compound & system & functional & remark & adsorption energy (negative if bound) [eV] \\
\hline
(3-aminopropyl)triethoxysilane adsorbed on α-cristobalite SiO2(101) with 4.9 single silanols per nm² & coverage 0.61 per nm², intact & rev-vdW-DF2//r2SCAN+rVV10 & the same calculation in r2SCAN+rVV10 missed its lab check & -1.52 \\